compound	space group	method	calculated band gap [eV]
Hf(CN$_{2}$)$_{2}$	No. 13	r2SCAN+rVV10	3.34
Li$_{2}$GeN$_{2}$	No. 122	HSE06	4.41